compound  symmetry  case  functional  remark  result
Y2ScRh3  P4/mmm  -  PET-MAD-S 1.6 (machine-learned potential)  -  elastic stiffness constant C44 41.92 GPa; Poisson's ratio from the Hill-averaged bulk and shear moduli 0.340; polycrystalline longitudinal elastic wave velocity vl 4.570 km/s; shear sound speed (polycrystalline) 2.252 km/s; Debye temperature (elastic) 283.4 K
KNaHgTe2  I-4m2  neutral Te-on-Hg antisite, 25-atom cell, from the pure elements  LDA  doubtful: it includes the strain energy of another functional's geometry  E_form 0.8 eV
cubic Ti4MnSe8  F-43m  (001)-oriented surface, slab thickness = 5.2 Å  r²SCAN  -  net spin moment 0.5 μB per atom
Zn5STe4  Cm  Sb substituting for Zn (next to 4 Te), 1 in 25  r2SCAN+D3(BJ)  -  total spin magnetic moment of the cell 1 Bohr magnetons; largest on-site spin moment 0.393 Bohr magnetons
orthorhombic TaPt  Cmcm  (110)-oriented surface, slab thickness = 10.8 Å  EAM (force field)  -  γ_surf 2.1 J/m2
monoclinic Ag2Cu  C2/m  cadmium replacing silver (site 3 of 3), 1-in-24 replacement  r²SCAN  -  substitution energy E_sub -0.3 eV
orthorhombic Zr2PtSi2  Immm  -  PBEsol  -  DOS near EF (about ±0.4 eV) 0.548 states/eV per atom
orthorhombic MoAl2  Cmcm  neutral oxygen interstitial defect, 36-site supercell, μ_Al at the Al-rich limit  LDA  doubtful: it includes the strain energy of another functional's geometry  E_form -1.7 eV
trigonal Y6CoSn2  P31m  -  LDA  -  DOS near EF (about ±0.4 eV) 1.284 states/eV per atom
AlB2-type scandium diboride  P6/mmm  -  LDA  -  DOS near EF (about ±0.4 eV) 0.305 states/eV per atom
orthorhombic ordered GaSb0.5As0.5  Cmmm  -  r²SCAN  -  calculated density 5.138 g/cm³; average nearest-neighbor distance 2.513 Å; lattice parameter a 9.964 Å; b-axis lattice constant 10.43 Å; unit cell dimension c 4.180 Å; average distance between As and its 4 nearest neighbours 2.482 Å
tetragonal dinickel boride  I4/mcm  -  HSE06  -  DOS near EF (about ±0.4 eV) 0.373 states/eV per atom